First-principles data

[LDA on r2SCAN+rVV10 geometries] isolated slab with 8 metal-atom layers built from bulk P42/nmc HfO2 in the (112) orientation, each surface loses 2 O per 36 Å² cell and gains 2 F per O lost, hkl referred to a 3.6 × 3.6 × 5.2 Å cell (remark: not checked against measurements; it may have no barrier to the lower form; only metastable): surface energy per unit area (mean of both faces, relative to the crystal and free HF and H2O at 0 K) = -0.49 J m⁻², relative energy ΔE with the bulk m-phase (P21/c) and isolated HF and H2O at 0 K as reference states = -24.9 meV per cation, reaction energy ΔEr of the pristine film with HF, releasing H2O, per O replaced by 2 F (negative if favourable) = -2.728 eV, magnitude of the vacuum-level step across the film = 0.03 eV
[PBEsol on r2SCAN+rVV10 geometries] a free-standing (111) film of 5 cation layers cut from polar orthorhombic (Pca21) Hf0.5Zr0.5O2, polar axis c, Hf and Zr in alternate planes, with 2 H2O taken up on each face and 1 × (H⁺ taken off on the positive face and H⁺ added on the negative face) per 45 Å² cell (remark: not checked against measurements): surface energy per unit area (mean of both faces, relative to the crystal and free H2O at 0 K) = 0.29 J m⁻², excess energy over the bulk monoclinic (P21/c) polymorph and free H2O molecules at 0 K = 137.1 meV per cation, bulk energy difference ΔE, parent phase minus monoclinic (P21/c) phase = 55.2 meV per cation, H2O adsorption energy per cell relative to the bare film (negative = favorable) = -6.014 eV
[one-shot HSE06 on r2SCAN+rVV10 orbitals and geometries] isolated slab with 8 metal-atom layers built from bulk P42/nmc ZrO2 in the (112) orientation, orientation referred to a 3.6 Å × 3.6 Å × 5.2 Å cell, in-plane strain εxx = εyy = -1.5%, uncovered faces (remark: not checked against measurements): surface energy per unit area (mean of both faces, relative to the equally strained crystal) = 1.54 J m⁻², energy with respect to strain-free monoclinic bulk (P21/c) = 540.1 meV per cation, ΔE_bulk of the parent crystal at the same strain vs. the strain-free m-phase (P21/c) = 107.8 meV per cation